Relaxed structures from a DFT study of interstitial H near the interface of SiO2 on relaxed Si0.25Ge0.75(001)

They can include metastable forms and reference structures, such as a clean host or a free molecule. Learned potentials proposed many of the starting structures, and made any amorphous part.

A periodic cell (Ge140H9O144Si132, charge +1), relaxed in HSE06:
425
Lattice="11.2212 11.2212 0 -11.2212 11.2212 0 0.0683 0.5976 30.4881" pbc="T T T"
O -0.679 16.724 0.049
O -0.656 5.597 0.117
O -0.072 11.538 0.35
O -0.074 0.313 0.356
Ge 1.68 7.426 0.475
O -5.853 9.28 0.457
O 5.432 9.289 0.45
O -7.642 11.107 0.459
O 3.609 11.085 0.466
Ge -4.541 12.366 0.487
Ge 6.682 12.411 0.498
Ge 1.644 18.644 0.491
Si 4.775 4.8 0.727
Si -4.528 6.378 0.736
Si 4.802 16.045 0.715
Si 0.98 1.483 0.809
Si -1.118 10.365 0.814
Si 10.077 10.396 0.838
Si 0.998 12.688 0.803
Si -1.576 4.51 0.897
Si -1.56 15.668 0.914
Si -4.556 17.613 0.868
Si -5.337 8.364 1.719
Si 5.886 8.424 1.767
Si -8.459 11.596 1.823
Si 2.78 11.582 1.823
Ge 2.907 5.834 1.884
Ge -5.538 14.137 1.914
Ge 5.671 14.163 1.932
Ge 2.903 17.033 1.861
Ge 0.11 8.639 1.959
Ge -2.867 11.396 2.018
Ge 8.347 11.446 2.039
Ge 0.09 19.881 1.964
Ge -0.152 3.049 2.099
Ge -0.134 14.231 2.123
Ge -2.9 5.755 2.332
Ge -2.855 16.95 2.352
Ge 1.468 4.406 3.338
Ge -6.934 7.273 3.274
Ge 4.293 7.28 3.296
Ge -4.16 9.813 3.315
Ge 7.076 9.856 3.347
Ge -9.637 10.031 3.318
Ge 1.587 10.023 3.314
Ge -7.051 12.833 3.327
Ge 4.17 12.837 3.327
Ge 1.468 15.632 3.338
Ge -1.357 7.281 3.423
Ge -1.345 18.514 3.442
Ge -1.502 1.627 3.52
Ge -1.515 12.81 3.513
Ge -4.213 15.403 3.584
Ge 7.018 15.417 3.587
Ge 0.042 0.151 4.741
Si -8.308 8.625 4.749
Ge -5.622 11.311 4.676
Ge 5.589 11.33 4.698
Ge 0.045 11.359 4.743
Si 2.837 3.013 4.765
Ge -5.653 5.758 4.778
Ge 0.037 5.793 4.776
Ge 5.58 5.761 4.788
Si -2.74 8.615 4.832
Si 2.912 8.638 4.764
Si 8.48 8.619 4.846
Si 2.832 14.232 4.767
Ge 0.041 17.008 4.785
Si -2.78 2.954 4.997
Si -2.777 14.158 4.988
Ge 1.442 1.6 6.137
Ge -4.159 7.169 6.143
Ge 1.477 7.226 6.131
Si -6.986 9.981 6.145
Ge 1.437 12.819 6.136
Ge 1.48 18.451 6.132
Si -1.354 4.391 6.202
Si 4.184 4.375 6.168
Ge 7.066 7.172 6.157
Si -1.357 9.985 6.166
Si 4.238 9.986 6.159
Si 9.869 9.993 6.169
Ge -4.223 12.708 6.189
Ge 7.003 12.719 6.198
Si -1.359 15.605 6.199
Si 4.182 15.597 6.167
Ge -5.587 8.602 7.536
Ge 5.633 8.603 7.546
Ge -8.366 11.381 7.546
Ge 0.033 2.991 7.571
Ge -2.758 5.77 7.58
Ge 2.83 5.777 7.567
Ge 0.029 8.603 7.565
Ge -2.748 11.347 7.579
Ge 8.473 11.349 7.583
Ge 2.85 11.385 7.552
Ge -5.627 14.191 7.551
Ge 0.031 14.209 7.571
Ge 5.591 14.196 7.555
Ge -2.754 16.985 7.585
Ge 2.829 16.996 7.567
Ge 0.031 19.825 7.565
Ge -1.376 1.584 8.993
Ge 1.446 4.363 9.004
Ge -6.994 7.205 8.974
Ge -1.389 7.205 9.007
Ge 4.226 7.204 8.978
Ge -9.76 9.978 9.001
Ge -4.161 9.954 8.994
Ge 1.458 9.977 9.003
Ge 7.063 9.955 8.999
Ge -7.014 12.81 9.009
Ge -1.379 12.804 8.993
Ge 4.207 12.812 9.012
Ge -4.165 15.555 8.988
Ge 1.444 15.584 9.004
Ge 7.057 15.559 8.987
Ge -1.387 18.426 9.007
Ge 0 5.746 10.401
Si -8.361 8.588 10.395
Si -2.787 8.592 10.4
Si 2.858 8.588 10.397
Ge -5.574 11.385 10.397
Ge 0.03 11.384 10.414
Ge 5.646 11.386 10.399
Si -8.375 14.22 10.406
Si -2.749 14.192 10.39
Si 2.844 14.221 10.408
Si 8.472 14.193 10.389
Ge -5.606 16.982 10.376
Ge 0.001 16.967 10.402
Ge 5.615 16.983 10.375
Si -2.786 19.811 10.401
Ge 0.032 22.605 10.413
Si -6.976 9.969 11.745
Si -1.41 9.969 11.735
Si 4.245 9.969 11.747
Si -1.409 21.19 11.734
Si -1.395 4.334 11.773
Ge -4.192 7.185 11.774
Ge 1.455 7.157 11.76
Ge -9.759 12.837 11.803
Ge -4.136 12.821 11.793
Ge 1.461 12.837 11.803
Ge 7.086 12.823 11.792
Si -7.003 15.596 11.763
Si -1.396 15.556 11.774
Si 4.217 15.597 11.763
Ge -4.192 18.406 11.775
Ge 1.457 18.379 11.76
Ge -2.795 5.724 13.144
Ge -0.038 8.55 13.085
Ge -8.306 11.388 13.145
Ge 2.914 11.388 13.146
Ge -2.794 16.947 13.145
Ge -0.037 19.772 13.085
Ge 0.019 3.016 13.222
Ge 2.832 5.718 13.207
Ge -5.636 8.581 13.189
Ge 5.585 8.581 13.19
Ge -2.73 11.366 13.185
Ge 8.491 11.366 13.183
Ge 0.019 14.237 13.223
Ge -5.563 14.282 13.16
Ge 5.657 14.283 13.16
Ge 2.831 16.939 13.208
Ge 1.4 9.961 14.412
Ge 1.4 21.183 14.411
Ge -1.383 7.093 14.545
Ge -1.383 18.317 14.547
Ge 4.133 7.201 14.636
Ge -4.128 9.918 14.575
Ge 7.093 9.92 14.576
Ge -6.877 12.829 14.574
Ge -1.377 12.823 14.638
Ge 4.343 12.83 14.573
Ge 9.844 12.822 14.636
Ge 4.133 18.424 14.635
Ge 1.453 4.346 14.727
Ge 1.451 15.568 14.728
Ge -4.218 15.683 14.681
Ge 7.001 15.683 14.683
Si -2.71 8.522 15.93
Si 2.656 8.607 15.925
Ge 0.097 11.346 15.942
Si -2.71 19.747 15.932
Si 2.656 19.829 15.923
Ge 0.098 22.569 15.939
Ge -5.458 11.368 15.989
Ge 5.762 11.37 15.989
Si -8.324 14.098 16.037
Si 2.895 14.097 16.037
Si -2.791 14.243 15.99
Si 8.429 14.24 15.989
Ge 0.014 5.819 16.129
Ge 5.567 5.927 16.136
Ge 0.012 17.041 16.131
Ge 5.565 17.152 16.138
Ge -7.446 10.383 17.026
Ge 3.775 10.383 17.027
Si -0.908 9.515 17.096
Si -9.168 12.092 17.112
Si 2.053 12.092 17.115
Si -0.908 20.742 17.099
Si 0.823 7.837 17.255
Si -4.006 12.777 17.337
Si 7.212 12.777 17.341
Si 0.822 19.06 17.253
Si -4.157 7.385 17.429
Si 7.064 7.384 17.424
Si -6.947 15.521 17.376
Si 4.27 15.524 17.375
Ge -1.308 4.203 17.483
Ge -1.31 15.427 17.489
H -0.287 3.16 17.961
H -0.288 14.385 17.968
O -2.803 12.141 18.288
O 8.404 12.137 18.302
O -3.47 6.267 18.376
O -3.465 17.494 18.377
O 3.307 5.076 18.496
O -4.718 8.543 18.464
O 6.494 8.54 18.457
H -7.248 10.028 18.497
H 3.974 10.029 18.498
Si -5.674 13.891 18.534
Si 5.544 13.897 18.533
O 3.3 16.296 18.494
O -1.334 9.953 18.628
O -1.326 21.185 18.632
O -9.363 12.046 18.77
O 1.86 12.044 18.773
O 1.013 7.711 18.905
O 1.01 18.933 18.901
O -6.863 12.837 18.957
O 4.356 12.842 18.956
Si -2.332 5.495 19.219
Si -2.335 16.72 19.227
Si -2.21 11.091 19.367
Si 9.006 11.088 19.376
O 0.901 5.225 19.636
Si -8.294 12.817 19.709
Si 2.927 12.819 19.711
O 0.906 16.453 19.66
Si 2.389 4.632 19.753
O -1.274 6.599 19.776
Si 2.392 15.852 19.76
O -1.274 17.82 19.787
O 2.285 3.052 19.857
Si 6.658 9.152 19.947
O 2.278 14.273 19.858
O -5.008 14.394 19.921
O 6.205 14.402 19.921
Si 0.325 6.702 19.967
Si -4.558 9.166 19.951
O -3.509 10.386 20.03
O 7.716 10.363 20.037
Si 0.327 17.932 19.972
O -3.061 4.811 20.501
O -6.004 9.697 20.483
O 5.217 9.689 20.486
O -1.241 11.833 20.455
O 9.96 11.836 20.473
O -3.075 16.044 20.509
O -4.066 8.028 21.009
O 7.141 7.998 20.995
Si -4.515 15.478 20.986
Si 6.714 15.485 20.981
O -5.642 16.634 21.063
O 5.604 16.657 21.051
O 2.983 5.14 21.153
O -8.033 12.221 21.17
O 3.195 12.222 21.171
O 3.008 16.35 21.154
O 3.986 7.516 21.287
O 3.982 18.739 21.263
O 0.668 7.135 21.48
O 0.671 18.39 21.478
Si 4.222 5.978 21.711
Si -6.796 9.001 21.722
Si 4.434 9.001 21.734
Si 4.24 17.207 21.699
Si -0.645 11.464 21.924
Si 10.563 11.472 21.941
O -8.091 9.835 22.183
O 3.146 9.841 22.201
O -1.139 9.95 22.155
O -10.269 11.463 22.173
O 0.963 11.462 22.175
O -1.156 21.181 22.178
Si -8.663 11.347 22.358
Si 2.57 11.354 22.366
O -4.363 14.71 22.386
O 6.857 14.719 22.382
Si -4.282 8.022 22.615
Si 6.936 7.988 22.602
O -5.687 8.801 22.913
O 5.554 8.801 22.916
O -1.305 12.456 23.01
O 9.917 12.46 23.038
Si 0.494 6.89 23.061
Si 0.512 18.133 23.058
O -4.303 6.51 23.167
O -4.346 17.7 23.165
O 4.197 5.825 23.321
O 4.232 17.062 23.308
O -0.192 5.466 23.389
O 8.165 8.647 23.36
O -3.086 8.738 23.38
O -0.213 16.722 23.359
Si -1.551 9.152 23.482
Si -1.549 20.359 23.493
O -0.505 7.968 23.698
O -0.447 19.23 23.728
O 1.91 7.003 23.818
O -8.127 11.867 23.797
O 3.105 11.88 23.802
O 1.932 18.203 23.805
Si -4.642 14.257 23.901
Si 6.576 14.282 23.902
O -6.006 13.417 24.051
O 5.202 13.459 24.056
O -3.484 13.231 24.349
Si -1.875 13.172 24.332
O 7.725 13.244 24.349
O -1.347 14.674 24.331
O -1.338 3.442 24.393
Si 9.332 13.172 24.36
Si 3.19 6.305 24.492
Si 3.22 17.523 24.482
Si -1.088 16.215 24.612
Si -1.075 4.988 24.654
Si -4.038 5.932 24.657
Si -4.059 17.131 24.652
O -2.442 5.825 24.841
O -1.499 10.074 24.769
O -4.661 15.627 24.791
O 6.566 15.655 24.782
O -2.458 17.043 24.832
O -1.583 21.27 24.791
Si -7.133 12.588 24.852
Si 4.094 12.608 24.86
O 2.821 16.225 25.34
O 2.784 5.018 25.363
O 3.926 7.381 25.445
O 3.936 18.601 25.442
O -4.688 6.99 25.712
O 6.521 6.965 25.72
O -1.392 12.447 25.697
O 9.785 12.418 25.723
O -8.004 13.666 25.671
O 3.207 13.656 25.701
O -6.489 11.565 25.945
O 4.774 11.585 25.936
O -0.241 5.156 26.019
Si -0.966 10.92 25.989
Si 10.196 10.888 26.004
O -0.245 16.364 25.979
O 0.646 10.805 26.112
O 0.586 21.971 26.125
Si 3.212 3.869 26.397
Si -6.027 7.587 26.436
Si 5.188 7.6 26.425
Si 3.242 15.097 26.401
O 5.238 9.165 26.849
O -6.008 9.151 26.869
O -6.583 15.441 27.084
O 4.673 15.405 27.075
Si -6.73 10.568 27.212
Si 4.529 10.592 27.204
O -1.612 10.308 27.342
O 9.547 10.265 27.359
O -8.337 10.406 27.38
O 2.927 10.445 27.377
Si -9.822 10.98 27.507
Si 1.448 11.042 27.499
O 2.183 3.787 27.609
Si -0.485 5.066 27.601
O 2.204 15.09 27.619
Si -0.462 16.302 27.559
O 5.011 6.748 27.799
O 1.356 12.615 27.816
O 5.014 17.928 27.782
O -9.938 12.543 27.852
O -2.003 16.732 27.916
O -1.981 5.582 27.961
O -0.283 3.537 28.143
O -0.239 14.81 28.166
Si -6.044 16.422 28.23
Si 5.251 16.384 28.215
O 0.525 17.411 28.217
O 0.595 6.061 28.298
O 6.811 15.982 28.347
Si 1.163 2.832 28.388
Si 1.214 14.1 28.393
O -4.479 16.028 28.436
O -6.205 11.155 28.65
O 5.066 11.154 28.649
Si -0.895 9.754 28.677
O 0.66 10.242 28.665
Si -0.968 20.976 28.712
O 0.61 21.349 28.653
O -0.843 8.156 28.834
Si -3.111 16.54 29.043
O -1.051 19.368 28.99
Si -3.141 5.437 29.071
Si 0.188 7.077 29.494
Si 0.138 18.315 29.507
O 4.528 16.194 29.649
H -2.793 18.754 29.557
O 4.454 5.016 29.658
O -3.681 6.833 29.742
H -3.803 13.51 29.717
H 7.442 13.554 29.741
O -3.521 18.107 29.694
O 1.564 2.831 29.945
O -1.701 10.377 29.924
O 9.47 10.434 29.939
O 1.586 14.066 29.956
O -2.542 4.486 30.258
Si -6.131 11.317 30.284
Si 5.126 11.333 30.284
O -2.576 15.666 30.282
H 2.761 9.034 30.426
H 2.699 20.245 30.386

A periodic cell (Ge140H9O144Si132, net moment 1 μB), relaxed in HSE06:
425
Lattice="11.2212 11.2212 0 -11.2212 11.2212 0 0.0683 0.5976 30.4881" pbc="T T T"
O -0.682 5.609 0.117
O -0.658 16.807 0.053
O -0.115 0.299 0.355
O -7.645 11.107 0.445
O 3.533 11.163 0.447
O -0.088 11.554 0.353
Ge 1.67 18.602 0.426
Ge 1.64 7.436 0.508
O -5.844 9.294 0.457
Ge -4.562 12.405 0.501
Ge 6.652 12.382 0.494
O 5.292 9.335 0.588
Si -4.534 6.379 0.742
Si 4.804 16.034 0.706
Si 0.951 1.462 0.799
Si 4.728 4.843 0.768
Si 10.079 10.332 0.819
Si -1.144 10.388 0.812
Si 0.96 12.718 0.832
Si -1.605 15.732 0.823
Si -1.583 4.51 0.904
Si 6.454 6.488 0.951
Si -5.343 8.37 1.72
Si -8.473 11.586 1.808
Si 2.736 11.603 1.844
Ge 2.899 17.016 1.848
Ge 2.838 5.825 1.909
Si 5.727 8.439 1.898
Ge 5.661 14.147 1.927
Ge -5.578 14.167 1.92
Ge 0.106 19.829 1.934
Ge 0.069 8.659 1.97
Ge -2.892 11.419 2.018
Ge 8.317 11.376 2.011
Ge -0.176 3.03 2.1
Ge -0.202 14.288 2.086
Ge -2.937 16.996 2.233
Ge -2.914 5.75 2.342
Ge -6.948 7.267 3.263
Ge -4.175 9.825 3.317
Ge -9.645 10.006 3.294
Ge 1.545 10.036 3.333
Ge -7.077 12.838 3.318
Ge 4.152 12.841 3.336
Ge 1.437 15.63 3.321
Ge 1.418 4.4 3.356
Ge -1.383 7.287 3.433
Ge 4.155 7.302 3.365
Ge 7.022 9.848 3.38
Ge -1.393 18.49 3.389
Ge -1.545 12.848 3.501
Ge 9.68 12.809 3.49
Ge -4.223 15.448 3.549
Ge 7 15.407 3.585
Ge 0.024 0.132 4.718
Si -8.321 8.618 4.743
Ge -5.65 11.317 4.672
Ge 5.562 11.336 4.718
Ge 0.005 11.388 4.738
Si 2.81 3.011 4.765
Ge -0.004 5.789 4.792
Ge 5.539 5.779 4.764
Si -2.766 8.622 4.838
Si 2.814 8.648 4.827
Si 8.464 8.607 4.83
Si 2.805 14.239 4.761
Ge 0.004 17.012 4.758
Ge 5.551 16.975 4.773
Si -2.801 2.929 4.985
Si -2.818 14.186 4.975
Ge 1.417 1.588 6.124
Ge -4.182 7.168 6.143
Ge 7.038 7.17 6.143
Si -7.003 9.978 6.141
Ge 1.414 12.826 6.136
Ge 1.45 18.447 6.114
Si -1.388 4.376 6.201
Si 4.166 4.381 6.159
Ge 1.409 7.226 6.173
Si -1.385 10 6.166
Si 4.197 9.991 6.172
Si 9.852 9.982 6.156
Ge -4.25 12.722 6.178
Ge 6.976 12.72 6.208
Si -1.382 15.61 6.19
Si 4.159 15.599 6.163
Ge -5.607 8.601 7.537
Ge 5.612 8.605 7.54
Ge -8.387 11.377 7.54
Ge -5.653 14.196 7.547
Ge 0.013 2.982 7.564
Ge -2.784 5.763 7.581
Ge 2.806 5.776 7.565
Ge -0.022 8.612 7.588
Ge 8.457 11.342 7.575
Ge -2.777 11.36 7.574
Ge 2.824 11.394 7.562
Ge 0.008 14.218 7.567
Ge 5.569 14.201 7.558
Ge -2.778 16.99 7.575
Ge 2.804 17 7.558
Ge 0.014 19.824 7.559
Ge 1.428 4.357 9
Ge -1.426 7.202 9.018
Ge 4.207 7.203 8.973
Ge -9.776 9.974 8.998
Ge -4.179 9.957 8.991
Ge 1.434 9.979 9.007
Ge 7.045 9.953 8.994
Ge -7.034 12.809 9.004
Ge -1.399 12.807 8.989
Ge 4.186 12.817 9.017
Ge 9.827 12.799 8.988
Ge -4.183 15.556 8.982
Ge 1.426 15.587 9.001
Ge 7.033 15.559 8.992
Ge -1.406 18.425 9.001
Ge 4.205 18.425 8.97
Ge -0.016 5.745 10.397
Si -2.814 8.593 10.408
Si 2.842 8.589 10.395
Ge -5.591 11.387 10.394
Ge 0.009 11.388 10.415
Ge 5.632 11.388 10.396
Si -8.391 14.219 10.405
Si -2.765 14.195 10.388
Si 2.828 14.227 10.41
Si 8.457 14.19 10.386
Ge -5.622 16.982 10.371
Ge -0.015 16.97 10.399
Ge 5.595 16.986 10.377
Si -2.801 19.813 10.398
Si 2.845 19.809 10.395
Ge 0.017 22.604 10.41
Si -6.988 9.968 11.745
Si -1.425 9.968 11.736
Si 4.232 9.969 11.744
Si -1.422 21.189 11.732
Si -1.408 4.331 11.77
Ge -4.213 7.185 11.779
Ge 1.442 7.155 11.758
Ge -9.772 12.835 11.8
Ge -4.149 12.821 11.79
Ge 1.446 12.838 11.802
Ge 7.073 12.822 11.793
Si -7.016 15.595 11.761
Si -1.408 15.556 11.771
Si 4.203 15.598 11.766
Ge -4.205 18.404 11.769
Ge 1.444 18.379 11.759
Ge -2.806 5.722 13.141
Ge -0.048 8.551 13.085
Ge -8.315 11.39 13.143
Ge 2.904 11.389 13.143
Ge -2.805 16.948 13.14
Ge -0.046 19.775 13.083
Ge 0.011 3.015 13.22
Ge 2.824 5.718 13.207
Ge -5.65 8.583 13.193
Ge 5.575 8.581 13.187
Ge -2.741 11.367 13.185
Ge 8.482 11.367 13.183
Ge 0.009 14.238 13.221
Ge -5.573 14.283 13.16
Ge 5.647 14.284 13.162
Ge 2.823 16.942 13.21
Ge 1.394 9.96 14.412
Ge 1.395 21.185 14.409
Ge -1.39 7.088 14.542
Ge -1.391 18.316 14.541
Ge 4.13 7.2 14.637
Ge -4.136 9.917 14.576
Ge 7.084 9.918 14.573
Ge -6.883 12.827 14.574
Ge -1.382 12.821 14.637
Ge 4.335 12.828 14.574
Ge 9.84 12.821 14.636
Ge 4.13 18.421 14.64
Ge 1.449 4.342 14.726
Ge 1.445 15.566 14.725
Ge -4.223 15.683 14.679
Ge 6.997 15.682 14.685
Si -2.715 8.518 15.926
Si 2.654 8.607 15.924
Ge 0.096 11.348 15.945
Si -2.714 19.748 15.927
Si 2.655 19.831 15.918
Ge 0.097 22.571 15.942
Ge -5.459 11.369 15.992
Ge 5.757 11.368 15.991
Si -8.326 14.097 16.041
Si 2.891 14.099 16.039
Si -2.792 14.245 15.987
Si 8.428 14.24 15.992
Ge 0.011 5.816 16.126
Ge 5.569 5.93 16.139
Ge 0.009 17.042 16.121
Ge 5.568 17.154 16.145
Ge -7.446 10.38 17.029
Ge 3.769 10.383 17.033
Si -0.908 9.507 17.085
Si -9.167 12.09 17.119
Si 2.05 12.097 17.123
Si -0.908 20.738 17.091
Si 0.822 19.058 17.238
Si 0.823 7.831 17.252
Si -3.996 12.774 17.337
Si 7.218 12.77 17.34
Si -4.148 7.385 17.44
Si 7.072 7.385 17.429
Si -6.94 15.518 17.375
Si 4.275 15.519 17.375
Ge -1.305 4.201 17.485
Ge -1.304 15.427 17.482
H -0.282 3.159 17.959
H -0.278 14.385 17.955
O -2.784 12.138 18.279
O 8.414 12.13 18.298
O -3.452 6.271 18.387
O -3.447 17.497 18.378
O 3.321 5.07 18.501
O -4.702 8.541 18.481
O 6.511 8.54 18.466
H -7.247 10.019 18.499
H 3.971 10.025 18.503
Si -5.662 13.89 18.533
Si 5.551 13.891 18.529
O 3.319 16.289 18.506
O -1.339 9.933 18.619
O -1.324 21.172 18.628
O -9.352 12.041 18.778
O 1.861 12.062 18.782
O 1.013 7.707 18.901
O 1.023 18.929 18.884
O -6.852 12.836 18.952
O 4.363 12.838 18.956
Si -2.319 5.492 19.23
Si -2.316 16.72 19.224
Si -2.193 11.086 19.357
Si 9.021 11.085 19.373
O 0.923 5.225 19.652
Si -8.279 12.814 19.711
Si 2.94 12.818 19.722
O 0.925 16.452 19.662
Si 2.408 4.626 19.762
O -1.257 6.587 19.799
Si 2.413 15.856 19.776
O -1.253 17.817 19.79
O 2.295 3.047 19.86
O 2.308 14.277 19.896
O -5.001 14.397 19.92
O 6.212 14.403 19.914
Si 0.343 6.701 19.978
Si 6.679 9.15 19.958
Si -4.536 9.173 19.964
O -3.496 10.401 20.032
O 7.732 10.367 20.044
Si 0.348 17.934 19.965
O -1.203 11.812 20.435
O -3.051 4.802 20.508
O -5.98 9.702 20.499
O 5.238 9.682 20.498
O 9.991 11.832 20.457
O -3.051 16.033 20.502
O -4.026 8.047 21.028
O 7.172 7.998 21.001
Si -4.494 15.478 20.985
Si 6.725 15.472 20.986
O -5.608 16.646 21.054
O 5.619 16.646 21.069
O 3.017 5.124 21.159
O -8.002 12.22 21.17
O 3.215 12.204 21.173
O 3.021 16.378 21.164
O 4 7.507 21.286
O 4.029 18.748 21.307
O 0.703 7.146 21.484
O 0.713 18.414 21.458
Si 4.253 5.971 21.712
Si 4.456 8.986 21.743
Si 4.264 17.209 21.725
Si -6.755 9.014 21.753
Si -0.619 11.437 21.908
Si 10.597 11.472 21.926
O -1.112 9.921 22.138
O -8.051 9.847 22.213
O 3.171 9.829 22.213
O 0.986 11.444 22.178
O -10.236 11.464 22.168
O -1.12 21.18 22.162
Si 2.594 11.341 22.375
Si -8.63 11.359 22.37
O -4.348 14.71 22.383
O 6.867 14.688 22.377
Si -4.238 8.036 22.635
Si 6.972 7.983 22.61
O -5.633 8.833 22.935
O 5.576 8.774 22.921
O -1.304 12.419 22.98
O 9.952 12.472 23.01
Si 0.548 18.136 23.036
Si 0.555 6.902 23.07
O -4.289 6.518 23.168
O -4.272 17.695 23.17
O 4.248 5.811 23.319
O -0.154 16.709 23.299
O 4.246 17.045 23.332
O -0.138 5.483 23.397
O -3.03 8.722 23.414
O 8.185 8.684 23.36
Si -1.495 9.151 23.493
Si -1.517 20.364 23.481
O -0.437 7.981 23.718
O -0.435 19.214 23.704
O 1.98 7.013 23.81
O -8.098 11.894 23.802
O 3.13 11.873 23.807
O 1.959 18.22 23.802
Si -4.611 14.264 23.904
Si 6.612 14.261 23.906
O 5.261 13.404 24.08
O -6.001 13.473 24.066
O -1.382 14.672 24.199
O -3.482 13.19 24.322
Si -1.872 13.162 24.287
O 7.783 13.248 24.35
Si 9.389 13.185 24.341
O -1.287 3.456 24.366
Si 3.252 6.305 24.497
Si 3.238 17.54 24.499
Si -1.038 5.001 24.649
Si -1.022 16.179 24.553
Si -4.014 5.927 24.653
Si -3.962 17.131 24.661
O -2.415 5.826 24.82
O -1.414 10.099 24.759
O -4.564 15.627 24.798
O 6.598 15.646 24.766
O -2.356 17.059 24.813
O -1.518 21.285 24.771
Si -7.112 12.62 24.866
Si 4.115 12.594 24.877
O 2.814 5.023 25.358
O 4.014 7.369 25.438
O 2.834 16.268 25.389
O 3.969 18.634 25.431
O -4.662 6.982 25.712
O 9.866 12.437 25.695
O -1.357 12.479 25.663
O -8.003 13.671 25.696
O 3.242 13.699 25.656
O -4.612 18.18 25.723
O -6.435 11.594 25.938
O -0.105 16.205 25.878
O -0.226 5.174 26.025
Si 10.267 10.905 25.98
Si -0.917 10.961 25.988
O 4.735 11.571 25.987
O 0.693 10.876 26.144
O 0.656 21.975 26.096
Si 3.218 3.883 26.415
Si -5.994 7.605 26.431
Si 5.272 7.575 26.437
Si 3.302 15.114 26.403
O 5.327 9.147 26.843
O -5.958 9.173 26.856
O 4.751 15.436 27.028
O -6.592 15.431 27.116
Si 4.541 10.522 27.225
Si -6.675 10.594 27.204
O -1.582 10.341 27.327
O 9.623 10.307 27.341
O 2.949 10.242 27.356
O -8.281 10.439 27.358
Si -0.401 16.054 27.449
Si -9.765 11.015 27.482
Si 1.533 10.974 27.526
O 2.16 3.829 27.607
Si -0.476 5.085 27.607
O 2.345 15.054 27.681
O -1.981 16.294 27.651
O 5.059 6.719 27.791
O -9.91 12.581 27.799
O 5.034 17.951 27.779
O 1.689 12.523 27.907
O -1.97 5.606 27.964
O -0.1 14.562 28.019
O -0.292 3.552 28.142
Si 5.281 16.403 28.203
O 0.497 17.182 28.205
O 0.594 6.082 28.312
O 6.836 16 28.341
Si -6.009 16.401 28.264
Si 1.158 2.85 28.377
Si 1.374 14.01 28.41
O -4.481 15.913 28.426
O -6.164 11.168 28.649
O 0.685 21.412 28.649
Si -0.892 9.771 28.673
O 0.669 10.234 28.674
O 5.016 11.099 28.686
Si -0.872 20.957 28.661
O -0.861 8.172 28.828
Si -3.048 16.49 28.837
O -0.852 19.334 28.755
H -2.491 18.648 28.962
Si -3.126 5.454 29.078
O -3.264 18.078 29.087
Si 0.202 18.229 29.406
Si 0.17 7.098 29.505
O 4.548 16.2 29.629
O 4.457 5.043 29.685
H -3.807 13.546 29.741
H 7.404 13.54 29.738
O -3.675 6.845 29.752
O 1.538 2.811 29.937
O 9.535 10.307 29.92
O -1.706 10.4 29.91
O 1.607 14.075 29.995
O -2.502 15.687 30.147
O -2.543 4.488 30.258
Si -6.12 11.335 30.287
Si 5.054 11.33 30.318
H 2.747 20.211 30.37
H 2.735 9.037 30.473
